DFT results

compound, symmetry, method, elastic stiffness C11 [GPa], elastic stiffness C12 [GPa], elastic stiffness C13 [GPa], elastic stiffness C22 [GPa], elastic stiffness C23 [GPa], elastic stiffness C33 [GPa]
ZrNb4Mo, C2/m, r²SCAN, 230, 144, 127, 212, 143, 215